Simulation summary

Task: estimate the rev-vdW-DF2 result for the band of the symmetric C-H stretch of CH3 bonded to Si (3 modes per cell) at the reacting site before the step O-SiMe3* + SiH2(NEt2)2 → O-SiH2(NEt2)* + SiMe3(NEt2) (earlier: SiMe3(NMe2) binds at O-H and loses NMe2 as HNMe2) on α-cristobalite SiO2(101) with a single-silanol density of 4.9 nm⁻² (1.6 nm² cell).
Answer: mean length of the stretching bonds 1.103 Å